DFT results

PBEsol on r2SCAN geometries gives Co migration by the interstitial mechanism in W (Pm-3n) (remark: not checked against measurements; activation energies built on it missed their lab check) a migration barrier in all three dimensions of 0.55 eV.

PBEsol predicts that diffusion of the Ni self-interstitial along the Σ3 (111)[1-10] symmetric tilt grain boundary in CsCl-type NiAl (remark: not checked against measurements) has a migration barrier along [1-10] of 1.94 eV, a migration barrier along [11-2] of 1.94 eV, a lowest-direction migration energy relative to bulk of 1.74 eV and a migration barrier in the easiest direction minus the bulk's, plus the segregation energy of -1.79 eV.

HSE06 gives Ar_i migration in silicon-I (path: the lowest for long-range travel, charge 0) a migration barrier E_m of 1.28 eV.

r²SCAN predicts that vacancy-mediated aluminum diffusion on the nickel sublattice in MnP-type nickel monosilicide (Pnma, No. 62) (path: the lowest for long-range travel along one line) (remark: not checked against measurements) has a migration barrier E_m of 2.51 eV.

PBEsol gives the Pt adatom on Pt-terminated I4/mmm Pt2Si(101) (ideal cut, lowest-energy termination) (remark: the same calculation in r2SCAN missed its lab check on pure metals' adatoms; this ideal face wouldn't be stable in equilibrium) a migration barrier along [010] of 0.40 eV, a diffusion activation energy Q = E_f + E_m along [010], stoichiometric crystal at 300 °C of 1.91 eV, a migration energy E_m for motion across [010] of 0.54 eV and a diffusion activation energy normal to [010], including the defect formation energy, for the stoichiometric crystal at 300 °C of 2.05 eV.

RPBE on r2SCAN geometries predicts that Ti migration by the interstitial mechanism in Ta2N (P-31m) (remark: not checked against measurements; a lower, disordered structure isn't counted; a lower path may be missing) has a barrier to migration parallel to the (001) plane of 0.99 eV, a migration barrier in all three dimensions of 1.00 eV and a dissolution energy of Ti at the rate-limiting saddle point (reference: bulk titanium) of 7.74 eV.

RPBE gives diffusion of the Ti vacancy along the (011) twin boundary in C54 TiSi2 (with a the shortest axis and c the longest) (remark: not checked against measurements) a migration barrier along [100] of 3.78 eV, a migration barrier along [01-1] of 2.33 eV, a lowest-direction migration energy relative to bulk of -1.24 eV and a migration barrier in the easiest direction minus the bulk's, plus the segregation energy of -1.61 eV.

PBEsol gives H migration by the interstitial mechanism in MgO (Fm-3m) (path: the lowest for long-range travel, charge +1) (remark: not checked against measurements) a migration barrier E_m of 0.22 eV.

RPBE gives the Si adatom on a MnP-type RhSi(001) surface whose outermost layer is silicon (ideal surface with the energetically preferred termination) (remark: the same calculation in r2SCAN missed its lab check on pure metals' adatoms; its lowest form is Si vacancy plus 2 × Si adatom; a lower path may exist; a lower form of the defect may exist; this ideal face wouldn't be stable in equilibrium) a migration energy E_m for motion across [010] of 1.06 eV and a transition-state energy relative to the unreconstructed defect for migration perpendicular to [010] of 0.97 eV.

r²SCAN gives Mo_i migration in Ti2CN (I41/amd, No. 141) (chemically ordered alloy) (remark: not checked against measurements) a barrier to migration parallel to the (001) plane of 1.14 eV, a migration barrier in all three dimensions of 1.25 eV and a dissolution energy of Mo at the rate-limiting saddle point (reference: bulk molybdenum) of 11.12 eV.

PBEsol predicts that a hafnium self-interstitial in HfAl (Cmcm, No. 63) (remark: the same calculation in r2SCAN missed its lab check on diffusion in compounds; its lowest form is Hf on Al's site plus Al interstitial; a lower path may exist) has a migration barrier along b of 1.68 eV, a b-axis diffusion activation energy, E_f + E_m, stoichiometric crystal at 300 °C of 5.46 eV and an activation energy for b-axis migration, measured from the lowest-lying metastable configuration on the path of 1.52 eV.

optB86b-vdW on r2SCAN geometries gives Zn migration by the interstitial mechanism in TaC (Fm-3m) (remark: not checked against measurements) a migration barrier in all three dimensions of 2.19 eV and a dissolution energy of Zn at the rate-limiting saddle point (reference: bulk zinc) of 10.33 eV.